Computed values

With DD-PBE0 on HSE06 geometries, we obtain for the As_Si-V_C complex in 4H-SiC (4H polytype, charge 0, spin 1/2, on the hexagonal site of Si and the quasi-cubic site of C, about Cs symmetry, nucleus: As with 3 C at 1.97 to 2.01 Å, part of the defect, 3.07 Å from the atom with the most spin) (remark: the isotropic part lacks core polarization) an A_iso(⁷⁵As) of 21.0 MHz and an axial component T of the As-75 hyperfine tensor (A∥ = a_iso + 2T) of -6.34 MHz.

Calculations on the Rh + Cs system (two neutral atoms in free space) (lowest-energy state found, separate α and β spatial orbitals) with scalar-relativistic r2SCAN yield an excess of α over β electrons at an interatomic distance of 0.35 Å of 0.00, an excess of α over β electrons at an interatomic distance of 0.4 Å of 0.00, an excess of α over β electrons at an interatomic distance of 0.45 Å of 0.00, an excess of α over β electrons at an interatomic distance of 0.5 Å of 0.00, an excess of α over β electrons at an interatomic distance of 0.6 Å of 2 and an excess of α over β electrons at an interatomic distance of 0.8 Å of 2.

With DFT-PBEsol, we obtain for a 5-atom Mo cluster on bare β-Mo2N(001) (minimum-energy piled-up or vertical arrangement) a min. d(Mo–Mo), intracluster of 2.35 angstrom, a nearest-neighbour distance to surface N of 2.07 angstrom, a Σq_Bader over the cluster atoms of 0.57 e, a Hirshfeld-partitioned net spin moment on the supported cluster of 0.0 Bohr magnetons and an adhesion energy relative to the free cluster frozen in its supported geometry (positive = bound) of 13.38 eV.

With CCSD(T)//ωB97X-D3(BJ), we obtain for the dissociative attachment process e + HfCl3Br → Cl⁻ + HfCl2Br in the gas phase (remark: not checked against measurements) a thermochemical reaction threshold ΔE(0 K) of 1.67 eV.

With HSE06 on r2SCAN geometries, we obtain for an In atom (bonded to 5 O at 2.06 to 2.29 Å) in low-density a-InGaZnO4 model with ρ = 5.53 g·cm⁻³ (defect-free, melt-quenched sample 6) (remark: such values missed their lab check, which had only other elements; a learned potential made the glass) a C_Q(¹¹⁵In) of 230 MHz.

With ωB97M-V/C-PCM//B3LYP-D4, we obtain for the aqueous cleavage of the Si-N bond of SiF3-NHSiH3 (a cluster model of silicon nitride) by NH2O⁻ (3 further explicit waters, etchant at 1 mol/L, associative path) (remark: this method missed its lab check; the change with temperature is unreliable; ωB97M-V's Si-N barriers are far below those from measured etch rates) a common logarithm of the transition-state theory (TST) rate per bond per second in 1 molar etchant at 80 °C of 7.6.

With DFT-r2SCAN, we obtain for a free-standing (100) nanofilm (thickness 0.64 nm) of N1 Ti1 (Fm-3m) (3-atomic-layer slab, ordered Cl adsorption on the top side at 5.6 × 10¹⁴ atoms/cm², conduction along [011] at 300 K, site-projected within atomic spheres) a relative contribution of adsorbed chlorine to the ballistic conductance of 0.4 %, a layer-resolved ballistic conductance fraction (layer 1 from the top, mixed Ti–N plane) of 21.6 %, a layer-resolved ballistic conductance fraction (layer 2 from the top, mixed Ti–N plane) of 40.5 % and a layer-resolved ballistic conductance fraction (layer 3 from the top, mixed Ti–N plane) of 37.5 %.

Calculations on MoOCl4 adsorbed on a full inhibitor layer of acetylacetone (enol) (bound by Hacac + OH* → C5H7O2* + H2O; 3.6 per nm²), less one molecule per cell, on a-Al2O3 with an OH site density of 7.2 sites/nm² (A = 1.11 nm² per cell) with optB88-vdW//r2SCAN+rVV10 (remark: not checked against measurements; a better pose may have been missed; one patch of a glass that a learned potential made; the slab has a lower form) yield a molecular E_ads, negative for exothermic adsorption of -0.93 eV.

Calculations on COS adsorbed on Si(100)-(2×1), with one OH and one H on each dimer, and every OH on the same side of the row (coverage 0.85 per nm², reacted: its O on 1 Si, its C on 1 Si, inserted into a surface bond, and in the surface 1 Si-Si bond opened) with r2SCAN+rVV10 (remark: not checked against measurements; other products may be lower) yield an adsorption energy of the reacted state relative to the gas-phase molecule (negative if exothermic) of -0.61 eV.

Calculations on the Cu + Bi system (two neutral atoms in free space) (lowest-energy state found, separate α and β spatial orbitals) with scalar-relativistic r2SCAN yield a ⟨S²⟩ value at R = 1.4 Å of 2.01, a ⟨S²⟩ value at R = 1.5 Å of 2.01, a ⟨S²⟩ value at R = 1.6 Å of 2.01, a ⟨S²⟩ value at R = 1.8 Å of 2.01, a ⟨S²⟩ value at R = 2 Å of 2.01 and a ⟨S²⟩ value at R = 2.2 Å of 2.01.

With DFT-HSE06, we obtain for the Al_i defect in bixbyite In2O3 (Ia-3) a shortest Al–O separation, defect charge +3 of 1.73 angstrom.

With DFT-HSE06, we obtain for a single Co atom adsorbed on suspended single-layer black phosphorus (remark: the same atoms are lower as another defect; such sites, shapes and spins missed their lab check) a net magnetic moment from spin at q = +1 of 2 Bohr magnetons, a distance from Co to the nearest P atom, charge state q = +1 of 2.26 angstrom, a Co atom height h relative to the outer atomic plane of the sheet at charge +1 of 1.20 angstrom, a Bader partial charge on the Co atom, cell charge +1 of 0.54 e, a net magnetic moment from spin at q = 0 of 3 Bohr magnetons and a distance from Co to the nearest P atom, charge state q = 0 of 2.24 angstrom.

Calculations on vacancy-compensated Gd-doped Pca2₁ ZrO2, Gd on 6.25% of cation sites and vacancies on 1.56% of O sites ((001)-oriented film at 0% epitaxial strain, biaxial, one Zr30Gd2O63 special quasirandom structure, uniform switching in which polar layers become spacers and vice versa) with r2SCAN+rVV10 (remark: 4f levels left out) yield a V‡ per cation site of 34.37 Å³ and a computed VBM–CBM gap (at the transition state) of 4.33 eV.

With rev-vdW-DF2 with HSE06 band edges, we obtain for the B_As defect in ZB GaAs (atoms exchanged with reservoirs of the pure elements) (remark: not checked against measurements) a formation energy for EF in the middle of the band gap of 1.91 eV and an energetically most favorable charge state, Fermi level halfway between VBM and CBM of -2 e.

With RPBE//rev-vdW-DF2, we obtain for the reaction Ru(acac)(CO)* → Ru(CO)* + acac* on Al-terminated RuAl(100) (acac: acetylacetonate) (remark: this method puts whole depositions too far uphill) a ΔE_rxn (species adsorbed separately) of 0.05 eV.

Calculations on an isolated slab with 8 metal-atom layers built from bulk ferroelectric Pca21 HfO2 in the (101) orientation (P ∥ c, 4 H2O(ads) per face, 36 Å² cell) with r2SCAN+rVV10 (remark: not checked against measurements; it may have no barrier to the lower form; only metastable) yield a polar displacement at the film center normalized to the bulk value (along the bulk polar direction) of 55 %, a magnitude of the in-plane cation–anion polar displacement at the film center of 0.158 angstrom and a surface-normal component of the polar displacement at mid-thickness (cations vs. anions, toward the positive face) of 0.066 angstrom.

With HSE06 on r2SCAN+rVV10 geometries, we obtain for tetragonal (P42/nmc) ZrO2 with Sr on 3.12% of the cation sites and compensating vacancies on 1.56% of the O sites (clamped to the polar phase's (001) plane at +1% biaxial strain, in its own lowest orientation, one quasi-random Zr31SrO63 cell) (remark: not checked against measurements; the tetragonal cell is distorted, and is tetragonal only on average) an E_HOMO − E_HOMO(polar Pca2_1 film), anion-aligned of -0.10 eV and a CBO with respect to the polar Pca21 film, aligned at the anions of 0.46 eV.

Calculations on polar orthorhombic (Pca21) HfO2 with Mg on 3.12% of the cation sites and compensating vacancies on 1.56% of the O sites ((001) film at -1% biaxial strain, one quasi-random Hf31MgO63 cell, single domain, axis 1 the long one and 3 along the polarization as counted from fluorite) with DFT (LDA) (remark: not checked against measurements) yield a substrate-clamped piezoelectric constant d33,f in the out-of-plane direction of -2.50 pm/V.

Calculations on the reaction Ti(N(CH3)2)4(g) + 3/2 [Al(N(CH3)2)3]2(g) → Al3Ti(s) + 13 CH3NCH2(g) + 13/2 H2(g) with ωB97M(2) with measured sublimation enthalpies and rev-vdW-DF2's formation energy of the solid (remark: the same calculation in ωB97M-V missed its lab check) yield a ΔHr at 298 K of 19.91 eV.

With r2SCAN+rVV10//rev-vdW-DF2, we obtain for the reaction MoBr* → Mo* + Br* on Si-terminated tetragonal MoSi2(112) precovered with 7.3 Si per nm² (1.24 nm² cell) (remark: the same calculation in rev-vdW-DF2 missed its lab check on clean surfaces' barriers; the surface itself rearranges; the layer rearranges into a lower form than its reference; the search may have missed a lower arrangement of the layer; only an estimate, as no saddle converged) a reverse Ea relative to isolated adsorbed products of 0.40 eV.

With ωB97X-D3(BJ), we obtain for the gas-phase ligand exchange MoOCl4 + AlH(CH3)2 → MoH(O)Cl3 + Al(CH3)2Cl a ΔS_rxn at 298 K and 1 bar of 17.6 J/(mol K) and a ZPE correction to ΔH_rxn of 5.7 kJ mol⁻¹.

With binary-encounter-Bethe (BEB) theory on Hartree-Fock orbitals with an ωB97M-V threshold, we obtain for gaseous Sn(NMe2) (name: (dimethylamido)tin) (remark: not checked against measurements) an electron-impact TICS at 50 eV of 12.3 Å², an electron-impact TICS at 70 eV of 12.5 Å², an electron-impact TICS at 100 eV of 11.8 Å², an electron-impact TICS at 200 eV of 8.93 Å², an electron-impact TICS at 500 eV of 5.08 Å² and an electron-impact TICS at 1000 eV of 3.04 Å².

With transition-state theory on ωB97M-V//r2SCAN+rVV10, we obtain for the reaction N-H* + HfCl4 → N-HfCl3* + HCl at a full inhibitor layer of acetic acid (bound by AcOH + NH2* → C2H3O2* + NH3; 4.3 per nm²), less one molecule per cell, on amorphous Si3N4 with 4.3 NH2 and 4.3 NH per nm² (1.16 nm² cell, gas at 10 Pa) (remark: not checked against measurements; its edge-sharing tetrahedra may be unusually reactive; one patch of a glass that a learned potential made; the slab has a lower form; with estimated vibrations) an Arrhenius activation energy for reaction from the adsorbed state (250 °C) of 1.63 eV, a log10 of the surface reaction rate constant relative to the adsorbed state, k in s⁻¹, T = 250 °C of -2.6, a decadic logarithm of the reverse reaction rate constant, k in s⁻¹, at 250 °C of 12.2 and a base-10 logarithm of the reactive sticking coefficient, 250 °C of 0.0.

Calculations on the initial uptake of (2,4-dimethylpentadienyl)(ethylcyclopentadienyl)ruthenium after the inhibitor bis(dimethylamino)dimethylsilane (100 Pa; a full layer wherever it stays) on clean Cu(111) vs. SiOCH modelled as methylated a-SiO2 with 2.8 Si-CH3/nm² and 1.4 OH/nm² (partial pressure of the precursor: 10 Pa) with transition-state theory on rev-vdW-DF2//r2SCAN+rVV10 (no better than guessing on published processes) (remark: this method missed its lab check on sticking probabilities; first steps on ideal surfaces, not a film's selectivity; one patch of a glass that a learned potential made; the slab may have a lower form; this approach missed its lab check on selectivity; uptake on Cu(111) may be too high; uptake on SiOCH is rough) yield a log10 of the Cu(111)/SiOCH uptake rate ratio at 150 °C of 14.9, a log10 of the Cu(111)/SiOCH uptake rate ratio at 250 °C of 11.1 and a log10 of the Cu(111)/SiOCH uptake rate ratio at 350 °C of 9.1.